First-principles data

Task: estimate the rev-vdW-DF2//r2SCAN+rVV10 result for the removal of one surface atom as CuBr(g) on initially bare Cu(110), after adsorbing 5.6 Br per nm² (0.72 nm² cell) (remark: not checked against measurements; an upper bound).
Answer: ΔE_rem (minimum over sites found, any ligands supplied by the surface) 3.77 eV

Q: What does rev-vdW-DF2//r2SCAN+rVV10 give for the removal of one surface atom as SiBr2(g) on HBr/Si(100) at a coverage of 6.8 HBr per nm², starting from the clean p(2×2) buckled-dimer surface (1.18 nm² supercell) (remark: not checked against measurements; a rebuilt layer, which a real surface needn't reach; an upper bound)?
A: The ΔE_rem (minimum over sites found, any ligands supplied by the surface) is 1.55 eV.

Task: estimate the RPBE//r2SCAN+rVV10 result for the removal of one surface atom as HfF4(g) on rearranged, initially bare m-HfO2(001) slab with O replaced at an areal density of 2.8 nm⁻² by 2 F per O (1.05 nm² supercell) (remark: not checked against measurements; an upper bound).
Answer: ΔE_rem (minimum over sites found, any ligands supplied by the surface) 3.85 eV

Q: What does r2SCAN+rVV10 give for the removal of one surface atom as SiF(g) on Si0.5Ge0.5(100), with OH on each dimer's Si and H on its Ge, on alternate sides of the row, after replacing 3.3 OH per nm² by F (1.23 nm² cell) (remark: not checked against measurements; an upper bound; one random arrangement of the alloy)?
A: The ΔE_rem (minimum over sites found, any ligands supplied by the surface) is 5.71 eV.